First-principles data

Formula, Symmetry, Theory, Formation energy per atom [eV/atom]
trigonal Th2Os, "P-3m1, trigonal", r²SCAN+rVV10, -0.12